Computed values

formula & space group & theory & formation enthalpy [eV atom⁻¹] \\
\hline
HfZr4N5 & R-3m, no. 166 & r²SCAN & -1.82 \\
Sn16SeS31 & R3m, no. 160 & r²SCANh & -0.48 \\